Task: estimate the PBE+D3(BJ) result for monoclinic ordered SnS1.5Se0.5 [Cm].
Answer: energy difference ΔE with respect to the P21/m ordered configuration 1.295 meV/atom

Q: What does r²SCAN+D3(BJ) give for triclinic ordered InSe0.5S0.5 [P-1] (remark: doubtful: it includes the strain energy of another functional's geometry)?
A: The energy difference ΔE with respect to the P21/m ordered configuration is -1.309 meV/atom.

Q: What does PET-MAD-S 1.6 (machine-learned potential) give for orthorhombic PtPdSi2 [Pmn21]?
A: The energy difference ΔE with respect to the P21/m ordered configuration is -3.474 meV/atom.

Q: What does revPBE+D3(BJ) give for rhombohedral BiSbTe3 [R3m] (R3m atomic arrangement with 50% mixed pairs) (remark: doubtful: it includes the strain energy of another functional's geometry)?
A: The energy difference ΔE with respect to the P21/m ordered configuration is 0.351 meV/atom.